First-principles data

rutile (titanium dioxide), O monovacancy, charge +1, spin 1/2, about Cs symmetry, nucleus: O with 3 Ti at 1.75 to 2.03 Å, 2.03 Å from the atom with the most spin / DD-PBE0 on HSE06 geometries (remark: the defect's images may have set the spin's place; its structure isn't quite that of the measured centre) / isotropic hyperfine parameter a for ¹⁷O 5.23 MHz / axial component of the ¹⁷O hyperfine tensor, (A∥ − A_iso)/2 -2.12 MHz / CQ(¹⁷O) 1.27 MHz / atomic spin population (Voronoi partitioning) 0.012 electrons